Calculations on AlN (space group P63mc) doped with 3.0×10²¹ cm⁻³ Se (6.25% of the N sublattice) (periodic array of neutral dopants, at the undoped r2SCAN lattice, no spin-orbit coupling) with TASK on r2SCAN geometries (remark: not checked against measurements; the structure may be peculiar to so small a cell) yield a calculated mean energy of the minority-spin Se p level in the gap (above the valence band edge) of 0.070 eV, a calculated bottom of the minority-spin Se p level in the gap (above the valence band edge) of -0.76 eV, a calculated top of the minority-spin Se p level in the gap (above the valence band edge) of 0.55 eV, a filling of the minority-spin Se p level in the gap of 100 % and a share on Se of the minority-spin Se p level in the gap of 33 %.